Simulation summary

With LDA, we obtain for In-substituted wurtzite GaN (8.33% cation-site substitution) ((0001) thin film under -2% biaxial strain, one quasirandom Ga44In4N48 supercell) (remark: not checked against measurements) a longitudinal sound velocity v33^D of 8.14 km/s. Calculations on In-substituted wurtzite AlN (16.7% cation-site substitution) ((0001) thin film under +2% biaxial strain, one quasirandom Al40In8N48 supercell) with LDA (remark: not checked against measurements) yield a longitudinal sound velocity v33^D of 9.06 km/s. With GGA-PBEsol, we obtain for Yb-substituted wurtzite GaN (4.17% cation-site substitution) (zero pressure, one Ga46Yb2N48 SQS) (remark: not checked against measurements) a longitudinal sound velocity v33^D of 7.53 km/s. Calculations on Sc-substituted wurtzite AlN (8.33% cation-site substitution) (zero pressure, one Al44Sc4N48 SQS) with GGA-PBEsol yield a longitudinal sound velocity v33^D of 10.14 km/s. Calculations on Dy-substituted wurtzite GaN (16.7% cation-site substitution) (zero pressure, one Ga40Dy8N48 SQS) with LDA (remark: not checked against measurements) yield a longitudinal sound velocity v33^D of 6.65 km/s. With GGA-PBEsol, we obtain for wurtzite-structure AlN containing 4.17 at.% lithium and 8.33 at.% hafnium relative to total cations (zero pressure, one Al42Hf4Li2N48 SQS) a longitudinal sound velocity v33^D of 8.91 km/s. With r2SCAN+rVV10, we obtain for wurtzite-structure AlN containing 16.7 at.% magnesium and 16.7 at.% titanium relative to total cations ((0001) thin film under -2% biaxial strain, one quasirandom Al32Mg8Ti8N48 supercell) (remark: not checked against measurements) a longitudinal sound velocity v33^D of 9.96 km/s. With LDA, we obtain for wurtzite-structure AlN containing 8.33 at.% magnesium and 8.33 at.% hafnium relative to total cations ((0001) thin film under -1% biaxial strain, one quasirandom Al40Mg4Hf4N48 supercell) (remark: not checked against measurements) a longitudinal sound velocity v33^D of 9.18 km/s. With LDA, we obtain for wurtzite Al0.67Sc0.33N co-doped with Be on 4.17% of cation sites and O on 4.17% of anion sites (zero pressure, one Al30Sc16Be2N46O2 SQS) a longitudinal sound velocity v33^D of 8.50 km/s. With r2SCAN+rVV10, we obtain for wurtzite ZnO ((0001) film at +2% biaxial strain) (remark: not checked against measurements) a longitudinal sound velocity v33^D of 6.10 km/s. Calculations on wurtzite AlN with Be on 8.33% of the cation sites and Sn on 8.33% of the cation sites (stress-free, one quasi-random Al40Be4Sn4N48 cell) with HSE yield a longitudinal sound velocity v33^D of 10.10 km/s. Calculations on wurtzite-structure AlN containing 25 at.% beryllium and 25 at.% germanium relative to total cations (zero pressure, one Al24Be12Ge12N48 SQS) with LDA yield a longitudinal sound velocity v33^D of 10.00 km/s. With r²SCAN, we obtain for wurtzite-structure AlN containing 4.17 at.% strontium and 4.17 at.% titanium relative to total cations (zero pressure, one Al44Sr2Ti2N48 SQS) a longitudinal sound velocity v33^D of 10.28 km/s. With LDA, we obtain for Gd-substituted wurtzite GaN (8.33% cation-site substitution) ((0001) thin film under -1% biaxial strain, one quasirandom Ga44Gd4N48 supercell) (remark: not checked against measurements) a longitudinal sound velocity v33^D of 7.40 km/s. Calculations on wurtzite GaN with Ca on 16.7% of the cation sites and Hf on 16.7% of the cation sites ((0001) film at 0% biaxial strain, one quasi-random Ga32Ca8Hf8N48 cell) with r2SCAN+rVV10 (remark: not checked against measurements) yield a longitudinal sound velocity v33^D of 6.17 km/s. With r²SCAN, we obtain for wurtzite AlN with zirconium substituted on 6.25% of cation sites and a compensating cation-vacancy concentration of 2.08% of cation sites ((0001) thin film under 0% biaxial strain, one quasirandom Al44Zr3N48 supercell) (remark: not checked against measurements) a longitudinal sound velocity v33^D of 10.20 km/s. With HSE, we obtain for wurtzite-structure AlN containing 12.5 at.% zinc and 12.5 at.% zirconium relative to total cations (zero pressure, one Al36Zn6Zr6N48 SQS) a longitudinal sound velocity v33^D of 8.75 km/s. With r²SCAN, we obtain for cation-deficient wurtzite GaN with 4.17% of cation sites vacant to compensate O on 12.5% of anion sites (Ga46N42O6 periodic cell, no epitaxial constraint, relaxed lattice) (remark: not checked against measurements) a longitudinal sound velocity v33^D of 7.86 km/s. Calculations on Ga-substituted wurtzite Al0.67Sc0.33N (8.33% cation-site substitution) ((0001) thin film under 0% biaxial strain, one quasirandom Al28Sc16Ga4N48 supercell) with GGA-PBEsol (remark: not checked against measurements) yield a longitudinal sound velocity v33^D of 8.20 km/s. Calculations on Mg-substituted wurtzite ZnO (8.33% cation-site substitution) (zero pressure, one Zn44Mg4O48 SQS) with r2SCAN+rVV10 (remark: not checked against measurements) yield a longitudinal sound velocity v33^D of 6.58 km/s. Calculations on Mg-substituted wurtzite ZnO (50% cation-site substitution) ((0001) thin film under 0% biaxial strain, one quasirandom Zn24Mg24O48 supercell) with GGA-PBEsol (remark: not checked against measurements) yield a longitudinal sound velocity v33^D of 6.91 km/s. With LDA, we obtain for wurtzite Al0.75Sc0.25N with La on 12.5% of the cation sites (stress-free, one quasi-random Al30Sc12La6N48 cell) a longitudinal sound velocity v33^D of 7.76 km/s. With HSE, we obtain for cation-substituted wurtzite AlN with 25 Mg and 25 Zr atoms per 100 cation sites and the dopants filling neighboring c-plane layers one at a time (Al24Mg12Zr12N48 periodic cell, no epitaxial constraint, relaxed lattice) a longitudinal sound velocity v33^D of 8.15 km/s. Calculations on wurtzite AlN co-doped with Ti on 8.33% of cation sites and C on 8.33% of anion sites (zero pressure, one Al44Ti4C4N44 SQS) with r²SCAN yield a longitudinal sound velocity v33^D of 10.44 km/s. Calculations on Y-substituted wurtzite GaN (16.7% cation-site substitution) ((0001) thin film under -1% biaxial strain, one quasirandom Ga40Y8N48 supercell) with GGA-PBEsol (remark: not checked against measurements) yield a longitudinal sound velocity v33^D of 7.05 km/s. With r2SCAN+rVV10, we obtain for wurtzite-structure GaN containing 8.33 at.% zinc and 8.33 at.% zirconium relative to total cations ((0001) thin film under 0% biaxial strain, one quasirandom Ga40Zn4Zr4N48 supercell) (remark: not checked against measurements) a longitudinal sound velocity v33^D of 7.58 km/s. With GGA-PBEsol, we obtain for wurtzite AlN with Sr on 12.5% of the cation sites and Zr on 12.5% of the cation sites (stress-free, one quasi-random Al36Sr6Zr6N48 cell) a longitudinal sound velocity v33^D of 8.12 km/s. Calculations on wurtzite-structure GaN containing 33.3 at.% calcium and 16.7 at.% niobium relative to total cations (zero pressure, one Ga24Ca16Nb8N48 SQS) with r²SCAN (remark: not checked against measurements) yield a longitudinal sound velocity v33^D of 4.69 km/s. With HSE, we obtain for wurtzite Al0.83Sc0.17N with Y on 4.17% of the cation sites (stress-free, one quasi-random Al38Sc8Y2N48 cell) a longitudinal sound velocity v33^D of 9.49 km/s. With LDA, we obtain for wurtzite Ga0.75Sc0.25N with In on 12.5% of the cation sites (stress-free, one quasi-random Ga30Sc12In6N48 cell) (remark: not checked against measurements) a longitudinal sound velocity v33^D of 6.95 km/s. Calculations on wurtzite-type AlN (0% biaxial strain in the (0001) plane of the film) with r2SCAN+rVV10 (remark: not checked against measurements) yield a longitudinal sound velocity v33^D of 11.21 km/s. With r²SCAN, we obtain for wurtzite Al0.75Sc0.25N with Y on 8.33% of the cation sites ((0001) film at -1% biaxial strain, one quasi-random Al32Sc12Y4N48 cell) (remark: not checked against measurements) a longitudinal sound velocity v33^D of 8.84 km/s.